Simulation summary

A (100) slab of Sn4PbS5 (I4, #79) (film thickness 9.1 Å) was studied in GGA-PBEsol, where its surface energy equals 0.27 J/m2.

Within HSE, a (10-10) slab of AlCoTi (P6_3/mmc, #194) (film thickness 10.8 Å) (remark: doubtful: it includes the strain energy of another functional's geometry) is found to have a surface energy of 2.46 J/m2.

A (11-20) slab of RuSrGe3 (P6_3/mmc, #194) (film thickness 9.2 Å) was studied in HISS (remark: doubtful: it includes the strain energy of another functional's geometry), where its surface energy equals 1.28 J/m2.

Within HSE, the (100) surface of RhAs (Pnma) (14.1 Å film) (remark: doubtful: it includes the strain energy of another functional's geometry) is found to have a surface energy of 1.59 J/m2.

A (010) slab of InAgSeTe (Cc, #9) (film thickness 8.8 Å) was studied in r²SCAN, where its surface energy equals 0.30 J/m2.

Within MS0, a (10-11) slab of Sr4S3 (R-3m, #166) (film thickness 3.6 Å) (remark: doubtful: it includes the strain energy of another functional's geometry) is found to have a surface energy of 0.64 J/m2.

A (010) slab of ordered Ta0.6Nb0.4C (Immm, #71) (film thickness 8.9 Å) was studied in SevenNet-0 (machine-learned potential), where its surface energy equals 1.62 J/m2.

A (110) slab of In3Te (P4/mmm, #123) (film thickness 11.1 Å) was studied in GGA-PBEsol, where its surface energy equals 0.34 J/m2.

A (100) slab of Sn2Pb3SeTe4 (I4/mmm, #139) (film thickness 8.9 Å) was studied in r2SCAN+SOC (remark: doubtful: it includes the strain energy of another functional's geometry), where its surface energy equals 0.21 J/m2.

A (110) slab of AgPt4 (C2/m, #12) (film thickness 7.8 Å) was studied in EAM (force field), where its surface energy equals 2.26 J/m2.

The (001) surface of Rh2ZnIn5 (P42/m) (10.7 Å film) was studied in HSE03 (remark: doubtful: it includes the strain energy of another functional's geometry), where its surface energy equals 1.26 J/m2.

A (101) slab of BiLu2O2 (I4/mmm, #139) (film thickness 7.2 Å) was studied in GGA-PBEsol, where its surface energy equals 1.04 J/m2.

The (11-20) surface of NaLuSe2 (R-3m) (6.0 Å film) was studied in PET-OMAD-S (machine-learned potential), where its surface energy equals 0.77 J/m2.

A (11-20) slab of YKO2 (P6_3/mmc, #194) (film thickness 5.1 Å) was studied in HSE, where its surface energy equals 1.18 J/m2.

Within MACE-MPA-0 (machine-learned potential), a (110) slab of PtW4Ta5 (P4/mmm, #123) (film thickness 9.1 Å) is found to have a surface energy of 2.64 J/m2.

Within AM05, a (11-20) slab of Cu2NiSr (R3m, #160) (film thickness 6.2 Å) is found to have a surface energy of 1.46 J/m2.

Within HSE, a (001) slab of Ni2TiHf2 (Immm, #71) (film thickness 12.6 Å) (remark: doubtful: it includes the strain energy of another functional's geometry) is found to have a surface energy of 2.25 J/m2.

Within MACE-MPA-0 (machine-learned potential), a (100) slab of CrB-type YGe (film thickness 6.4 Å) is found to have a surface energy of 1.39 J/m2.

Within r²SCAN, a (110) slab of RuWTa4 (P4/mmm, #123) (film thickness 4.5 Å) is found to have a surface energy of 2.92 J/m2.

A (100) slab of Cu6Pt2Mn (C2/m, #12) (film thickness 10.5 Å) was studied in GGA-PBEsol (remark: not the ground state), where its surface energy equals 1.99 J/m2.

A (11-20) slab of ordered MgS0.5Te0.5 (R3m, #160) (film thickness 8.5 Å) was studied in HISS+SOC (remark: doubtful: it includes the strain energy of another functional's geometry), where its surface energy equals 0.36 J/m2.

A (11-20) slab of In2Zn2Mg2Sr (R-3m, #166) (film thickness 6.9 Å) was studied in GGA-PBEsol, where its surface energy equals 0.75 J/m2.

Within HSE, a (001) slab of CoY3 (Pnma, #62) (film thickness 9.3 Å) (remark: doubtful: it includes the strain energy of another functional's geometry) is found to have a surface energy of 1.15 J/m2.

A (111) slab of Ir6Sc2B (Fm-3m, #225) (film thickness 13.8 Å) was studied in r²SCAN, where its surface energy equals 2.59 J/m2.

The (10-10) surface of HfRhAs (P-62m) (17.2 Å film) was studied in GGA-PBEsol, where its surface energy equals 2.13 J/m2.

A (100) slab of FeMnLaSi2 (I-4m2, #119) (film thickness 5.9 Å) was studied in r²SCAN, where its surface energy equals 1.55 J/m2.

A (110) slab of CoRhNb2 (P4/mmm, #123) (film thickness 5.9 Å) was studied in PET-OMat-S (machine-learned potential), where its surface energy equals 2.20 J/m2.

Within GGA-PBEsol, a (010) slab of ordered MoSi0.5Ge1.5 (Cm, #8) (film thickness 8.2 Å) is found to have a surface energy of 2.37 J/m2.

A (100) slab of ZnHg2STe2 (I-4m2, #119) (film thickness 10.9 Å) was studied in GGA-PBEsol, where its surface energy equals 0.23 J/m2.

A (010) slab of Sc6Ge2PTe3 (C2/m, #12) (film thickness 17.7 Å) was studied in r²SCAN, where its surface energy equals 1.26 J/m2.

Within r²SCAN, a (100) slab of Ru2YbGe2 (I4/mmm, #139) (film thickness 10.5 Å) is found to have a surface energy of 1.90 J/m2.

Within HSEsol, a (100) slab of TaLaGe (P4/nmm, #129) (film thickness 10.1 Å) (remark: doubtful: it includes the strain energy of another functional's geometry) is found to have a surface energy of 1.73 J/m2.